At the DFT-r2SCAN level, YNiAl2 (space group Cmcm) shows an energy of formation of -0.68 eV/atom.

At the DFT-r2SCAN level, La2PtAuZn4 (space group Amm2) shows a unscreened plasma energy of free electrons of 3.81 eV, a least unscreened plasma energy over polarisations of 3.07 eV, a lowest plasmon of 12.56 eV, a plasmonic quality −ε1/ε2 at 633 nm of 0.04, a sunlight absorbed by an opaque piece of 40 % and a daylight through a 10 nm film of 23 %.

According to r2SCAN+rVV10, C13H12Br2N4OPb (space group P-1) has a bulk modulus of 18 GPa.

According to DFT-r2SCAN, ThSc3Ru4 (space group R-3m) has an electrons per atom (filled shells, Ru 4d) of 7.4 and a band centre from the Fermi level (filled shells, Ru 4d) of -2.12 eV.

At the DFT-r2SCAN level, Ba2VN3 (space group Cmce) shows a distance to the next valence band of 0.07 eV.

According to DFT-r2SCAN, TiTa2Sb (space group Ama2) has a shear modulus of 50.4 GPa, a Young's modulus of 138 GPa, a Poisson ratio of 0.37, a density of 12.2 g/cm³, a hydrostatic bulk modulus of 172 GPa and a universal anisotropy index of 1.3.

At the r2SCAN+rVV10 level, Cs2ReBr2Cl4 (space group I4/mmm) shows a field gradient Vzz (Cs) of 1.26 ×10²¹ V/m², a field gradient's asymmetry (Cs) of 0.00, a quadrupole coupling size (Cs) of 0.105 MHz, a highest NQR line (Cs) of 0.022 MHz, a field gradient Vzz (Re) of 6.51 ×10²¹ V/m² and a field gradient's asymmetry (Re) of 0.00.

According to DFT-r2SCAN, Ca3Pd2Ga9 (space group Immm) has a permittivity at 633 nm (ε1) of -6.2 and a permittivity at 633 nm (ε2) of 30.

At the r2SCAN+rVV10 level, La4NTeSe2 (space group Cmcm) shows a mean Bader charge (La) of 1.55 e, a mean Bader charge (N) of -1.70 e, a mean Bader charge (Te) of -1.48 e and a mean Bader charge (Se) of -1.52 e.

According to DFT-r2SCAN, Ba2Au4Ge3Si (space group P-4m2) has a states at the Fermi level per eV per atom of its element (Ba 5d) of 0.42, a states at the Fermi level per eV per atom of its element (Au 5d) of 0.13, a states at the Fermi level per eV per atom of its element (Ge 4s) of 0.053, a states at the Fermi level per eV per atom of its element (Ge 4p) of 0.55 and a states at the Fermi level per eV per atom of its element (Si 3p) of 0.44.

At the DFT-r2SCAN level, NaMg2RhH8 (space group P-3m1) shows a nearest neighbours (Rh–H) of 1.64 Å, a nearest neighbours (Mg–H) of 1.78 Å and a nearest neighbours (Na–H) of 2.71 Å.

According to DFT-r2SCAN, CsAsF6 (space group R-3) has a nearest neighbours (As–F) of 1.74 Å and a nearest neighbours (Cs–F) of 3.13 Å.

According to DFT-r2SCAN, ZrPt2Ag (space group P4/mmm) has an electrons per atom (filled shells, Zr 4d) of 2.9, a band centre from the Fermi level (filled shells, Zr 4d) of -3.55 eV, an electrons per atom (filled shells, Pt 5d) of 9.0, a band centre from the Fermi level (filled shells, Pt 5d) of -3.56 eV, an electrons per atom (filled shells, Ag 4d) of 9.8 and a band centre from the Fermi level (filled shells, Ag 4d) of -5.15 eV.

According to DFT-HSE06, Ni6O7 (space group P-1) has a calculated least direct gap of 1.94 eV.

According to r2SCAN shifted to the HSE06 gap, Gd2(C2O4)(HPO3)2·4H2O (space group P-1) has a refractive index at 589 nm (at 47° from b) of 1.57, a refractive index at 589 nm (at 43° from b) of 1.63 and a refractive index at 589 nm (at 37° from c) of 1.67.

According to DFT-r2SCAN, spinel CuRh2S4 has a bulk modulus of 120 GPa.

At the DFT-r2SCAN level, BaMg6Al2 (space group P4/mmm) shows a calculated band gap of 0.00 eV.

At the DFT-r2SCAN level, NiRuZnAl (space group F-43m) shows an interband ε2 (0.5 eV) of 19, an interband ε2 (0.75 eV) of 20, an interband ε2 (1 eV) of 23, an interband ε2 (1.25 eV) of 24, an interband ε2 (1.5 eV) of 20 and an interband ε2 (2 eV) of 17.

According to r2SCAN+rVV10, Rb2Ag2SnCl6 (space group C2/m) has a volume of 29.8 Å³/atom.

At the DFT-r2SCAN level, Nd2ReC2 (space group Pnma) shows a field gradient Vzz (Re) of -40.9 ×10²¹ V/m², a field gradient's asymmetry (Re) of 0.95, a quadrupole coupling size (Re) of 1918 MHz and a highest NQR line (Re) of 511 MHz.

According to r2SCAN+rVV10, CsHTe (space group Amm2) has an energy of formation of -0.72 eV/atom.

According to r2SCAN+rVV10 shifted to the HSE06 gap, CuN4O10 (space group P21/m) has a refractive index at long wavelengths of 1.85, an electronic permittivity of 3.44, a refractive index at 589 nm of 1.94, a birefringence at long wavelengths of 0.168, a birefringence at 589 nm of 0.241 and a Abbe number of 12.

According to DFT-HSE06, C12H12N6O4 (space group P-1) has a calculated band gap of 4.01 eV.

According to DFT-r2SCAN, CaPd3Ti4O12 (space group Im-3) has an electron density of states mass of 3.5 m_e, an effective density of conduction states at 300 K of 1.6e+20 per cm³, a distance to the next conduction band of 0.00 eV, a hole mass of 5.8 m_e, a hole density of states mass of 8.8 m_e and an effective density of valence states at 300 K of 6.6e+20 per cm³.